Simulation summary

When triclinic Nb2NiO6 (P1) is calculated with r²SCAN+U, the Pugh's ratio B/G is 2.19, the longitudinal elastic wave velocity (vl) is 6.93 km s⁻¹, the transverse sound velocity is 3.69 km s⁻¹, the mean sound speed is 4.13 km s⁻¹, the Debye temperature θD is 546 K and the κL,min is 1.6 W/(m·K).
We ran r2SCAN on monoclinic Pt3Sr2O8 (C2/m) and found that its Pugh's ratio B/G is 3.07, its longitudinal elastic wave velocity (vl) is 4.72 km s⁻¹, its transverse sound velocity is 2.25 km s⁻¹, its mean sound speed is 2.53 km s⁻¹, its Debye temperature θD is 312 K and its κL,min is 0.88 W/(m·K).
When hexagonal GaHf4C2As (P-6m2) is calculated with r2SCAN (remark: metallic, and in good metals electrons carry most of the heat), the Pugh's ratio B/G is 1.51, the longitudinal elastic wave velocity (vl) is 5.15 km s⁻¹, the transverse sound velocity is 3.05 km s⁻¹, the mean sound speed is 3.38 km s⁻¹, the Debye temperature θD is 399 K and the κL,min is 0.99 W/(m·K).
When orthorhombic Ga3PtZr4 (Pmm2) is calculated with r2SCAN (remark: metallic, and in good metals electrons carry most of the heat), the Pugh's ratio B/G is 2.10, the longitudinal elastic wave velocity (vl) is 5.14 km s⁻¹, the transverse sound velocity is 2.77 km s⁻¹, the mean sound speed is 3.10 km s⁻¹, the Debye temperature θD is 343 K and the κL,min is 0.83 W/(m·K).
We ran r2SCAN on tetragonal In6Pd4Ca (I-42m) (remark: metallic, and in good metals electrons carry most of the heat) and found that its Pugh's ratio B/G is 2.86, its longitudinal elastic wave velocity (vl) is 3.99 km s⁻¹, its transverse sound velocity is 1.95 km s⁻¹, its mean sound speed is 2.19 km s⁻¹, its Debye temperature θD is 232 K and its κL,min is 0.56 W/(m·K).
We ran r2SCAN on CuScHfS4 (Imma) and found that its Pugh's ratio B/G is 2.18, its longitudinal elastic wave velocity (vl) is 5.30 km s⁻¹, its transverse sound velocity is 2.83 km s⁻¹, its mean sound speed is 3.16 km s⁻¹, its Debye temperature θD is 346 K and its κL,min is 0.83 W/(m·K).
When tetragonal Nb5Ta4Hf (P4/mmm) is calculated with r2SCAN (remark: metallic, and in good metals electrons carry most of the heat), the Pugh's ratio B/G is 3.82, the longitudinal elastic wave velocity (vl) is 4.35 km s⁻¹, the transverse sound velocity is 1.92 km s⁻¹, the mean sound speed is 2.16 km s⁻¹, the Debye temperature θD is 244 K and the κL,min is 0.65 W/(m·K).
When tetragonal AuBa8P5 (I-4) is calculated with r²SCAN+rVV10, the Pugh's ratio B/G is 1.73, the longitudinal elastic wave velocity (vl) is 3.44 km s⁻¹, the transverse sound velocity is 1.97 km s⁻¹, the mean sound speed is 2.18 km s⁻¹, the Debye temperature θD is 203 K and the κL,min is 0.40 W/(m·K).
We ran r²SCAN+rVV10 on orthorhombic SnBi2AgSe5 (Cmc2_1) (remark: metallic, and in good metals electrons carry most of the heat) and found that its Pugh's ratio B/G is 3.61, its longitudinal elastic wave velocity (vl) is 2.69 km s⁻¹, its transverse sound velocity is 1.21 km s⁻¹, its mean sound speed is 1.36 km s⁻¹, its Debye temperature θD is 135 K and its κL,min is 0.32 W/(m·K).
When hexagonal In5RhLa3 (P-62m) is calculated with r2SCAN (remark: metallic, and in good metals electrons carry most of the heat), the Pugh's ratio B/G is 1.73, the longitudinal elastic wave velocity (vl) is 3.87 km s⁻¹, the transverse sound velocity is 2.21 km s⁻¹, the mean sound speed is 2.46 km s⁻¹, the Debye temperature θD is 244 K and the κL,min is 0.52 W/(m·K).
We ran r2SCAN on monoclinic Al3YO6 (C2/c) and found that its Pugh's ratio B/G is 1.90, its longitudinal elastic wave velocity (vl) is 8.38 km s⁻¹, its transverse sound velocity is 4.66 km s⁻¹, its mean sound speed is 5.19 km s⁻¹, its Debye temperature θD is 702 K and its κL,min is 2.0 W/(m·K).
We ran r2SCAN on cubic Na5C3N6 (Im-3m) (remark: metallic, and in good metals electrons carry most of the heat) and found that its Pugh's ratio B/G is 2.08, its longitudinal elastic wave velocity (vl) is 6.17 km s⁻¹, its transverse sound velocity is 3.34 km s⁻¹, its mean sound speed is 3.73 km s⁻¹, its Debye temperature θD is 470 K and its κL,min is 1.3 W/(m·K).